{"formula": "As₂B₄NP", "sg": "#115", "xc": "AM05", "remark": "doubtful: the gap is so narrow that the bands may be inverted", "CBM effective mass [m₀]": 0.29}
{"formula": "C₁₄H₁₆Cu₂N₈S₄", "sg": "#2", "xc": "MN15", "computed band gap [eV]": 3.48}
{"formula": "AlB2N3", "sg": "C2/m", "case": "at 1.5 GPa", "xc": "HSE06@PBE", "computed Eg (direct) [eV]": 4.565}
{"formula": "davemaoite (CaO₃Si)", "sg": "#221", "experiment": "bulk modulus = 246 GPa (perovskite, third-order Birch-Murnaghan fit, X-ray diffraction compression)", "xc": "HISS", "incompressibility [GPa]": 260}
{"formula": "Se₃Te₅Ti₃V", "sg": "#156", "xc": "r2SCAN+rVV10", "enthalpy of formation [eV atom⁻¹]": -0.80}
{"formula": "Cl₆PtSr", "sg": "#166", "xc": "DD-PBE0", "computed Eg (direct) [eV]": 3.416}
{"formula": "Fe5B2", "sg": "Cmmm", "xc": "PBEsol", "net magnetic moment μ [Bohr magnetons per atom]": 1.44}
{"formula": "BaBi₂N₂", "sg": "#139", "xc": "HSE06", "computed band gap [eV]": 0.00}
{"formula": "Zr3InN", "sg": "Pm-3m", "case": "-1% uniaxial strain along [001]", "xc": "AM05", "computed band gap [eV]": 0.00}
{"formula": "AgCrRh₂", "sg": "#123", "xc": "PBEsol", "computed band gap [eV]": 0.00}
{"formula": "In2AlGaSe6", "sg": "R3m", "case": "+0.75% uniaxial strain along [11-20]", "xc": "HSE06+D3(BJ)", "computed band gap [eV]": 1.39}
{"formula": "C18H8N4O2", "sg": "C2/m", "case": "at 4 GPa", "xc": "optB86b-vdW", "computed Eg (direct) [eV]": 1.232}